{"compound": "Ir5VNb4", "space_group": "P4/mmm", "system": "(110) surface plane, 8.0 Å film", "method": "r²SCAN+SOC", "density of states within about 0.2 eV of the Fermi level [states/eV per atom]": 1.028}
{"compound": "RuOs3Te4Se4", "space_group": "C2/m", "method": "PBEsol", "energy of mixing from OsTeSe and RuTeSe in the P2/m structure [meV/atom]": 0.043}
{"compound": "CoMoNb2", "space_group": "Fm-3m", "system": "(110) surface plane, 6.6 Å film", "method": "HSE06", "theoretical band gap [eV]": 0.00}
{"compound": "Cu6BiSbTe8", "space_group": "Amm2", "method": "r2SCAN", "volume [Å³/atom]": 28.2}
{"compound": "In2Si2TeS5", "system": "two-dimensional crystal", "method": "HSE06", "remark": "doubtful: the cell and its end members may not have kept one structure", "energy of mixing from InSiTe3 and InSiS3 as such sheets [meV/atom]": 14.15}
{"compound": "RuPdGa2", "space_group": "Fm-3m", "system": "(110) surface, 8.5 Å film", "method": "LDA", "remark": "doubtful: it includes the strain energy of another functional's geometry", "surface energy [J/m2]": 1.54}
{"compound": "C15 Co2Ti", "space_group": "Fd-3m", "system": "Sb substitutional on Ti, 1 in 16", "method": "r2SCAN", "remark": "doubtful: it includes the strain energy of another functional's geometry", "substitution energy [eV]": -2.63}
{"compound": "InIrSc2O8", "space_group": "Cmmm", "system": "neutral vacant Sc site, 24-atom cell", "method": "LDA", "density of states within about 0.4 eV of the Fermi level [states/eV per atom]": 0.488}
{"compound": "Ag5Au3", "space_group": "I-4m2", "system": "(100) surface plane, 10.2 Å film", "method": "PBEsol", "surface energy [J/m2]": 1.15}
{"compound": "Ca4Se3", "space_group": "R-3m", "method": "SevenNet-l3i5 (machine-learned potential)", "volume [Å³/atom]": 29.4}
{"compound": "scandium(II) oxide", "space_group": "R-3m", "system": "(11-20) surface plane, 6.6 Å film", "method": "PBEsol", "work function [eV]": 2.70}
{"compound": "TiCuGe", "space_group": "P6_3mc", "system": "(11-20) surface plane, 6.1 Å film", "method": "WC", "remark": "doubtful: it includes the strain energy of another functional's geometry", "surface energy [J/m2]": 1.94}
{"compound": "Ti4Co5Cu", "space_group": "P4/mmm", "system": "(110) surface, 8.4 Å film", "method": "r²SCAN+rVV10", "density of states within about 0.2 eV of the Fermi level [states/eV per atom]": 0.694}
{"compound": "Al4CoRu3", "space_group": "P4/mmm", "system": "Fe substitutional on Co, 1 in 4", "method": "PBEsol", "substitution energy [eV]": 0.52}
{"compound": "HfBaSe3", "space_group": "Cmcm", "method": "HISS+SOC", "electron effective mass [m_e]": 0.26}
{"compound": "Zn2HgO3", "space_group": "Fdd2", "system": "Ga substitutional on Zn (site 1 of 3), 1 in 8", "method": "PBEsol", "theoretical gap between filled and empty levels [eV]": 0.000}